Calculated properties

- amorphous SiO2 with 4.1 OH per nm², band of the Si-O stretch of OH bonded to Hf and Si (one mode per cell) at the reacting site after the step O-H* + O-Hf(OMe)3* → (O)2Hf(OMe)2* + MeOH (earlier: Hf(OMe)4 monomer binds at O-H and loses OMe as MeOH), 1.5 nm² cell: rev-vdW-DF2 (remark: one small patch, and a learned potential made the glass; the product may have lower forms) average length of the bonds undergoing the stretching vibration 1.692 Å
- single Ta adatom on the Hf(0001) surface: transition-state theory on PBEsol (remark: the same calculation in r2SCAN+rVV10 missed its lab check on barriers) per-path rate constant for hopping in the lowest-barrier direction at 25 °C 3.3e+10 s⁻¹